Calculated properties

- δ-SnAu in #194: RPBE + Boltzmann transport (remark: the same calculation in r2SCAN missed its lab check) phonon-limited resistivity at 673 K (along a) 27.5 μΩ cm, phonon-limited resistivity at 673 K (along c) 39.5 μΩ cm, phonon-limited resistivity at 673 K (averaged over directions) 30.6 μΩ cm
- isolated slab with 7 metal-atom layers built from bulk P42/nmc Hf0.5Zr0.5O2 in the (112) orientation, indexed on a 3.6 × 3.6 × 5.2 Å cell, Hf and Zr in alternate planes, bare: r²SCAN+rVV10 (remark: not checked against measurements; the film left that phase as it relaxed, and what it became depends on the search) excess energy per surface area (mean of both faces, relative to the crystal) 1.902 J/m², energy relative to the bulk monoclinic (P21/c) phase 716.9 meV per cation, magnitude of the difference between its faces' vacuum levels 0.01 eV
- amorphous In-Ga-Zn oxide (In:Ga:Zn = 4:2:3), In atom (bonded to 6 O at 2.04 to 2.49 Å), defect-free, quenched sample 1: HSE06 on r²SCAN geometries (remark: such values missed their lab check, which had only other elements; a learned potential made the glass) quadrupole coupling C_Q of ¹¹⁵In -223 MHz
- amorphous In-Ga-Zn oxide (In:Ga:Zn = 1:2:1), Ga atom (neighbours O at 1.81, 1.86 and 1.92 Å; H at 1.55 Å; nearest metal Zn at 2.99 Å; 1.55 Å from the defect) at an O vacancy holding one H (charge -1; as H on metal; the missing O was bonded to 3 In and 1 Ga; nearest metals Ga at 2.3 Å, In at 2.3 Å, In at 2.4 Å, In at 2.5 Å and Zn at 3.1 Å): LAK on r²SCAN geometries (remark: such values missed their lab check; a learned potential made the glass; it may ionize in a larger cell; metals trap two of the electrons, and in HSE06 such forms are almost never as stable as charge +1; includes a lasting rearrangement of the glass) quadrupole coupling C_Q of ⁷¹Ga 23.7 MHz, field-gradient asymmetry η 0.81
- superlattice built from repeated rutile TiO2/ZrO2 (100) bilayers, 3 and 3 cation planes in turn, stress-free, space group P2, the ideal rutile cell's axes, single domain at 0 K and fixed strain: PBEsol (remark: the same calculation in r2SCAN+rVV10 missed its lab check; the cell is polar, so this may be a frozen ferroelectric's response; undoped rutile TiO2 comes out much too soft) mean static permittivity 42.6, static permittivity normal to the layers 44.7, static permittivity along a 44.7, static permittivity along b 49.5, static permittivity along c 33.6
- the aqueous cleavage of the B-O bond of B(OH)2-OSi(OH)3 (a cluster model of borosilicate glass) by HF, 3 further explicit waters, etchant at 1 mol/L, associative path: ωB97M-V/C-PCM//B3LYP-D4 (remark: this method missed its lab check; the change with temperature is unreliable) log10 of the Eyring rate per bond in s⁻¹ (80 °C, 1 mol/L of etchant) 3.8
- gaseous Zr(OEt)3, name: triethoxozirconium: ωB97X-D3(BJ) Hirshfeld charge on the Zr atom 0.64 e, Hirshfeld charge on each ethoxo ligand -0.21 e, Hirshfeld spin population on the Zr atom 0.95, Hirshfeld spin population on each ethoxo ligand 0.02
- Ni, substitutional Ru atom: RPBE (remark: this method missed its lab check) isotropic principal value of the elastic dipole (positive if it expands the crystal) 4.2 eV